Calculated properties

According to the learned potential PET-MAD, at its own relaxed structure and not DFT's, BaHgPtC3N3 in C2/m has a volume in a learned potential, at its own relaxed structure of 24.92 Å³ per atom, a formation energy in a learned potential, at its own relaxed structures of -0.212 eV per atom and an energy above rivals in a learned potential, at its own relaxed structures of 240 meV per atom.